When the reaction MoH2Cp2* → MoHCp2* + H* on Mo(321) precovered with 1.8 (Cp) per nm² (slab cell with a surface area of 1.67 nm²) is calculated with harmonic transition-state theory on RPBE//rev-vdW-DF2 (remark: any barrier to entering the layer is left out; may be too fast, as any rise to the separated fragments isn't counted), the log10 of the reactive uptake coefficient at 300 °C, excluding site blocking by the layer is -1.1.

We ran harmonic transition-state theory on RPBE//rev-vdW-DF2 on the reaction Ru(chd)(CO)3* → Ru(cyclo[CH2CHCHCHCHCH])(CO)3* + H* on Ru(10-15) precovered with 1.2 chd per nm² (1.69 nm² cell, chd: 1,3-cyclohexadiene) (remark: no saddle, as the path falls straight to the products; may be too fast, as any rise to the separated fragments isn't counted) and found that its log10 of the reactive uptake coefficient at 300 °C, excluding site blocking by the layer is -1.6.